{"formula": "non-crystalline Fe–Co–B (69 at.% Fe, 14 at.% Co and 17 at.% B)", "xc": "r2SCAN meta-GGA", "remark": "a learned potential made the glass", "vibrational specific heat (harmonic, T = 500 K) [J/(g K)]": 0.484, "vibrational specific heat (harmonic, T = 600 K) [J/(g K)]": 0.492}
{"formula": "amorphous Si63N27C10 at 2.537 g/cm³", "xc": "r2SCAN+rVV10", "remark": "a learned potential made the glass", "vibrational specific heat (harmonic, T = 500 K) [J/(g K)]": 0.921, "vibrational specific heat (harmonic, T = 600 K) [J/(g K)]": 0.968}
{"formula": "AlSiON glass (18.6 at.% Al, 18.6 at.% Si, 58.4 at.% O and 4.4 at.% N)", "xc": "r2SCAN+rVV10", "remark": "a learned potential made the glass", "vibrational specific heat (harmonic, T = 500 K) [J/(g K)]": 0.990, "vibrational specific heat (harmonic, T = 600 K) [J/(g K)]": 1.05}
{"formula": "amorphous Si58Mg42 oxynitride with 26% N", "xc": "r2SCAN+rVV10", "remark": "a learned potential made the glass", "vibrational specific heat (harmonic, T = 500 K) [J/(g K)]": 1.01, "vibrational specific heat (harmonic, T = 600 K) [J/(g K)]": 1.07}
{"formula": "aluminum strontium potassium oxide glass (Sr/(Al+Sr+K) = 0.21, K/(Al+Sr+K) = 0.16)", "xc": "r2SCAN+rVV10", "remark": "a learned potential made the glass", "vibrational specific heat (harmonic, T = 100 K) [J/(g K)]": 0.272, "vibrational specific heat (harmonic, T = 150 K) [J/(g K)]": 0.399, "vibrational specific heat (harmonic, T = 200 K) [J/(g K)]": 0.501, "vibrational specific heat (harmonic, T = 250 K) [J/(g K)]": 0.581, "vibrational specific heat (harmonic, T = 300 K) [J/(g K)]": 0.645, "vibrational specific heat (harmonic, T = 400 K) [J/(g K)]": 0.731}
{"formula": "non-crystalline Co–Cr–Hf (65 at.% Co, 23 at.% Cr and 12 at.% Hf)", "xc": "r2SCAN meta-GGA", "remark": "a learned potential made the glass", "vibrational specific heat (harmonic, T = 500 K) [J/(g K)]": 0.338, "vibrational specific heat (harmonic, T = 600 K) [J/(g K)]": 0.341}
{"formula": "B–N glass (54 at.% B and 46 at.% N, density 2.151 g/cm³)", "xc": "r2SCAN+rVV10", "remark": "a learned potential made the glass", "vibrational specific heat (harmonic, T = 500 K) [J/(g K)]": 1.36, "vibrational specific heat (harmonic, T = 600 K) [J/(g K)]": 1.51}
{"formula": "amorphous As50Ge20Te30", "xc": "r2SCAN+rVV10", "remark": "a learned potential made the glass", "vibrational specific heat (harmonic, T = 100 K) [J/(g K)]": 0.197, "vibrational specific heat (harmonic, T = 150 K) [J/(g K)]": 0.233, "vibrational specific heat (harmonic, T = 200 K) [J/(g K)]": 0.250, "vibrational specific heat (harmonic, T = 250 K) [J/(g K)]": 0.259, "vibrational specific heat (harmonic, T = 300 K) [J/(g K)]": 0.264, "vibrational specific heat (harmonic, T = 400 K) [J/(g K)]": 0.269}
{"formula": "hafnium zirconium silicon oxide glass (Hf0.5Zr0.31Si0.19O2)", "xc": "r2SCAN+rVV10", "remark": "a learned potential made the glass", "vibrational specific heat (harmonic, T = 500 K) [J/(g K)]": 0.422, "vibrational specific heat (harmonic, T = 600 K) [J/(g K)]": 0.438}
{"formula": "amorphous Zr0.57Al0.27Y0.16O1.53N0.17", "xc": "r2SCAN+rVV10", "remark": "a learned potential made the glass", "vibrational specific heat (harmonic, T = 500 K) [J/(g K)]": 0.592, "vibrational specific heat (harmonic, T = 600 K) [J/(g K)]": 0.613}
{"formula": "amorphous Zr64Cu36", "xc": "r2SCAN meta-GGA", "remark": "a learned potential made the glass", "vibrational specific heat (harmonic, T = 500 K) [J/(g K)]": 0.302, "vibrational specific heat (harmonic, T = 600 K) [J/(g K)]": 0.303}
{"formula": "amorphous Zr67Ti33 oxide", "xc": "r2SCAN+rVV10", "remark": "a learned potential made the glass", "vibrational specific heat (harmonic, T = 100 K) [J/(g K)]": 0.188, "vibrational specific heat (harmonic, T = 150 K) [J/(g K)]": 0.304, "vibrational specific heat (harmonic, T = 200 K) [J/(g K)]": 0.396, "vibrational specific heat (harmonic, T = 250 K) [J/(g K)]": 0.463, "vibrational specific heat (harmonic, T = 300 K) [J/(g K)]": 0.512, "vibrational specific heat (harmonic, T = 400 K) [J/(g K)]": 0.575}